Crystal, Symmetry, Method, Result
Ca5Ag2Au2, "Cmce, no. 64", r²SCAN, states at the Fermi level per eV per atom of its element (Ca 3d) 0.46; states at the Fermi level per eV per atom of its element (Ag 4d) 0.019; states at the Fermi level per eV per atom of its element (Au 5d) 0.037
La5InAl2, I4/mcm, r²SCAN, states at the Fermi level per eV per atom of its element (La 5d) 0.77; states at the Fermi level per eV per atom of its element (La 4f) 0.083; states at the Fermi level per eV per atom of its element (In 5s) 0.016; states at the Fermi level per eV per atom of its element (In 5p) 0.63; states at the Fermi level per eV per atom of its element (Al 3p) 0.49